Computed values

formula; symmetry; system; method; remark; result
CeCuOTe(1 0 0) slab; #129; slab thickness = 8.1 Å; TASK; -; net magnetization 0.2 μB per atom
NbWTe4; P-3m1; In substituting for W, 1 in 6; HSE03; -; electronic DOS in a window of about ±0.4 eV centered on the Fermi energy 0.574 states/eV per atom
Mg8ScPt6(0001) slab; #148; slab thickness = 10.8 Å; r2SCAN+SOC; -; electronic DOS in a window of about ±0.2 eV centered on the Fermi energy 0.442 states/eV per atom
orthorhombic CuGeO3; -; vanadium-for-Ge substitution, sublattice concentration 1/8; HSE06+D3(BJ); not the ground state; "computed highest occupied to lowest unoccupied eigenvalue gap 2.085 eV; total magnetization of the cell 8.998 μ_B; largest on-site spin moment 0.961 μ_B"
Sc2InSe(11-20) slab; #194; slab thickness = 9.1 Å; DFT (PBEsol); -; electronic DOS in a window of about ±0.2 eV centered on the Fermi energy 0.783 states/eV per atom
Pd3Ag2Hg2; #15; -; DFT (r2SCAN); -; ΔH_f -0.1 eV/atom
BiRhBr6; -; Vac_Bi⁰ in a sheet, relative to the pure elements, supercell of 32 atoms; r2SCAN+D3(BJ); doubtful: it includes the strain energy of another functional's geometry; formation enthalpy 5.1 eV
Ag3SeF2(0 1 0) slab; #71; slab thickness = 5.2 Å; HSE03+SOC; doubtful; E_vac − E_F 5.5 eV
Ni3O4; #65; Vac_O⁰ (5-fold site), supercell of 28 atoms, under oxygen-rich conditions; DFT (PBEsol); doubtful: the cells may be in different spin or electronic states, so their differences needn't come from the stated change; formation enthalpy 0.9 eV
SnSi5CGe5; Pmm2; neutral C-on-Sn antisite, 48-atom cell, from the pure elements; DFT (PBEsol); -; formation enthalpy 1.4 eV
Ba2MgSO6(1 1 0) slab; #225; slab thickness = 8.2 Å; HSE06@PBE; -; computed band gap E_g 2.9 eV
Ti5Ir6Zn(0 0 1) slab; #71; slab thickness = 18.5 Å; r2SCAN+D3(BJ)-ATM; -; specific surface energy 2.8 J m-2
Cd3Hg2S3Se2; #5; In_Hg, sublattice concentration 1/6; DFT (r2SCAN); -; substitution energy E_sub -0.5 eV
Pd6BiO8; #225; Vac_O⁰, relative to the pure elements, supercell of 30 atoms; hybrid DFT (HSE06); doubtful: it includes the strain energy of another functional's geometry; formation enthalpy 3.0 eV
SnPtS3Se; #8; P_Se (next to 3 Sn), sublattice concentration 1/6; rVV10; -; substitution energy E_sub 1.5 eV
Zr6PtPd; #200; Na_Zr, sublattice concentration 1/24; DFT (r2SCAN); -; substitution energy E_sub 2.3 eV